{"compound": "aqueous-phase Si–C scission by H3PO4 in the Si(OH)3-CH2SiH3 cluster model of SiC or SiCO", "system": "3 further explicit waters, etchant at 1 mol/L, dissociative path", "method": "PBE0-D3(BJ)/SMD//B3LYP-D4", "remark": "this method missed its lab check; the change with temperature is unreliable", "log10 of the Eyring rate constant per bond (s⁻¹) at 80 °C and 1 M etchant": -9.0, "log10 of the Eyring rate constant per bond (s⁻¹) at 160 °C and 1 M etchant": -6.9}
{"compound": "H⁺ fragment ion production via e⁻ + NiH2 → NiH + H⁺ + 2e⁻ in the gas phase", "method": "CCSD(T)//ωB97X-D3(BJ)", "remark": "not checked against measurements; a ground state's spin is unsure", "0 K thermochemical threshold energy [eV]": 15.52}
{"compound": "gaseous TaCl", "system": "name: tantalum monochloride", "method": "ωB97X-D3(BJ)", "remark": "a ground state's spin is unsure", "zero-point vibrational energy [eV]": 0.025, "harmonic frequency ωe [cm-1]": 401}
{"compound": "CH2C(CH)CH2(ads) → CH2C(C)CH2(ads) + H(ads) on Si-terminated tetragonal MoSi2(112)", "method": "optB88-vdW//rev-vdW-DF2", "remark": "the same calculation in rev-vdW-DF2 missed its lab check", "activation energy from the adsorbed reactant [eV]": 1.24}
{"compound": "the reaction Ti(CH3)* → Ti* + CH3* on Si-terminated TiSi(210) (axes b < c < a)", "method": "RPBE//rev-vdW-DF2", "activation energy from the adsorbed reactant [eV]": 0.98}
{"compound": "gas-phase reaction SiH3(NiPr2) + HF → SiH3F + HNiPr2", "method": "PBE0-D3(BJ)", "remark": "not checked against measurements", "reaction enthalpy change, ΔH_rxn (298 K) [kJ mol⁻¹]": -80.2, "reaction entropy at 298 K and 1 bar [J/(mol K)]": 18}
{"compound": "InGaZnO4 quenched into the amorphous state at 3 K ps⁻¹", "system": "14 O atoms (those within 4 Å of the defect) at an O vacancy holding one H (charge +1; as H on metal; the missing O was bonded to 3 In; nearest metals In at 1.9 Å, In at 2.2 Å, In at 2.3 Å, Ga at 2.9 Å and Ga at 3.5 Å)", "method": "r2SCAN meta-GGA", "remark": "not checked against measurements; a learned potential made the glass; without the cell's charged background, about 0.2 eV higher per unit of positive charge", "average defect-induced change in the initial-state O 1s binding energy of the same atoms [eV]": 0.15}
{"compound": "α-quartz SiO2", "space_group": "P3221", "system": "Ga on Si's site next to N on O's site, charge -1, spin 1/2, about C1 symmetry, nucleus: Si with 3 O at 1.62 to 1.63 Å and 1 N at 1.69 Å, 1.69 Å from the atom with the most spin", "method": "DD-PBE0 on HSE06 geometries", "∫(ρ↑ − ρ↓) dV over the atom's Voronoi cell [electrons]": 0.018}
{"compound": "Si₂Ge≡Ge• centre near the SiO2/relaxed Si0.5Ge0.5(001) interface", "system": "0.9 Å into the Si0.5Ge0.5 from interface 1, total charge 0, reaction: Ge• + H2O → Ge-OH + H", "method": "HISS", "remark": "one path at one site in one model; the released atom ends up bonded, not free; not checked against measurements", "EIS relative to neutral DB + H2O(g) [eV]": -0.03, "apparent activation energy relative to the separated neutral dangling bond and gas-phase H2O [eV]": 1.20}
{"compound": "CCC(CH3)CO adsorbed on Ru(10-15)", "method": "rev-vdW-DF2", "q_ads (Bader) [e]": -1.30, "ΔΦ_ads at an area of 1.35 nm² per adsorbate [eV]": -0.06, "highest harmonic vibrational frequency of the adsorbate [cm-1]": 3033}
{"compound": "aqueous conversion of [Cr(C2H4O7P2)(H2O)4]⁻ (octahedral, quartet, ligand bound by 2 phosphoryl O, protonated at alcohol O) to [Cr(C2H5O7P2)(OH)(H2O)3]⁻ (octahedral, quartet, ligand bound by 2 phosphoryl O, protonated at alcohol O and phosphoryl O)", "system": "balanced by liquid water; ligand, in any protonation state: 1-hydroxyethane-1,1-diphosphonate", "method": "PBE0-D3(BJ)/SMD//B3LYP-D4 with no outer waters", "remark": "not checked against measurements", "ΔG⦵ at 25 °C [kJ mol⁻¹]": -6.1}
{"compound": "hydroxylated monoclinic HfO2(-111), with 2.3 terminal OH and 2.3 bridging OH per nm²", "system": "reaction O-H* + SiH3(NSi2H6) → O-SiH3* + disilazane (first ligand exchange), 1.31 nm² cell", "method": "ωB97M-V//r2SCAN+rVV10", "remark": "not checked against measurements; a more strongly bound state lies off this path", "reactant adsorption energy (negative if bound) [eV]": -1.02}